According to PBEsol+D3(BJ), ordered Ba<sub>0.5</sub>Ca<sub>0.5</sub>H<sub>2</sub> (No. 31) has a hole conductivity effective mass (directional harmonic mean) of 1.067 m₀.
According to rev-vdW-DF2, PbHfO<sub>2</sub>S (No. 123) (at 10 GPa) (remark: doubtful) has a hole conductivity effective mass (directional harmonic mean) of 0.268 m₀.